Within r2SCAN meta-GGA, fluorite-type SiO2 (Fm-3m) is found to have an E − E(P41212) of 1337 meV atom⁻¹.